## β-Co2As2O7 (C2/m)
r2SCAN+U results
total magnetic moment per atom: 0.00 Bohr magnetons per atom

## monoclinic B1 Eu2 I1 N2 (P21/m)
DFT-r2SCAN results
total magnetic moment per atom: 2.33 Bohr magnetons per atom

## triclinic Ca2 N2 Se1 (P-1)
DFT-r2SCAN results
total magnetic moment per atom: 0.00 Bohr magnetons per atom

## NiAl2S4 (R-3m)
r2SCAN+rVV10 results
total magnetic moment per atom: 0.00 Bohr magnetons per atom

## tetragonal Nb1 O16 Rh3 Sr8 (I-42m)
DFT-r2SCAN results
total magnetic moment per atom: 0.07 Bohr magnetons per atom

## CaPdF5 (Immm)
DFT-r2SCAN results
total magnetic moment per atom: 0.00 Bohr magnetons per atom

## triclinic C18H10BrFNNiS10 (P1)
r2SCAN+rVV10 results
total magnetic moment per atom: 0.00 Bohr magnetons per atom

## monoclinic Co1 Cr1 La2 O6 (P21/c)
r2SCAN+U results
total magnetic moment per atom: 0.30 Bohr magnetons per atom

## monoclinic Bi1 Ca2 Fe1 O6 (C2/m)
r2SCAN+U results
total magnetic moment per atom: 0.00 Bohr magnetons per atom

## tetragonal Al1 Mo1 O6 Sr2 (I4/mmm)
r2SCAN+U results
total magnetic moment per atom: 0.00 Bohr magnetons per atom

## hexagonal Gd2 In1 (P63/mmc)
DFT-r2SCAN results
total magnetic moment per atom: 5.11 Bohr magnetons per atom

## tetragonal Co1 Fe3 Rh12 (P4/mmm)
DFT-r2SCAN results
total magnetic moment per atom: 0.50 Bohr magnetons per atom

## MgFe3Pd12 (P4/mmm)
DFT-r2SCAN results
total magnetic moment per atom: 0.85 Bohr magnetons per atom

## hexagonal Co3 Ga2 Y1 (P6/mmm)
DFT-r2SCAN results
total magnetic moment per atom: 0.00 Bohr magnetons per atom

## triclinic Gd1 K1 O8 S2 (P-1)
DFT-r2SCAN results
total magnetic moment per atom: 0.58 Bohr magnetons per atom

## monoclinic Fe1 Nb2 Se10 Ta1 (Pm)
r2SCAN+rVV10 results
total magnetic moment per atom: 0.17 Bohr magnetons per atom

## tetragonal Gd1 K1 Se4 (P4/nbm)
r2SCAN+rVV10 results
total magnetic moment per atom: 0.00 Bohr magnetons per atom

## monoclinic B1 Eu1 Li1 O3 (C2/m)
DFT-r2SCAN results
total magnetic moment per atom: 1.17 Bohr magnetons per atom

## orthorhombic Co3 In1 Y3 (Cmcm)
DFT-r2SCAN results
total magnetic moment per atom: 0.00 Bohr magnetons per atom

## monoclinic Fe1 Si2 V2 (C2/m)
DFT-r2SCAN results
total magnetic moment per atom: 0.00 Bohr magnetons per atom

## monoclinic F6 K2 Np1 Rb1 (P21/c)
DFT-r2SCAN results
total magnetic moment per atom: 0.40 Bohr magnetons per atom

## tetragonal Fe7 Ge1 (I4/mmm)
DFT-r2SCAN results
total magnetic moment per atom: 2.32 Bohr magnetons per atom

## orthorhombic Ga3 Y4 Zn1 (Imm2)
DFT-r2SCAN results
total magnetic moment per atom: 0.12 Bohr magnetons per atom

## monoclinic Co1 La8 Rh2 Ru1 (P2/m)
DFT-r2SCAN results
total magnetic moment per atom: 0.00 Bohr magnetons per atom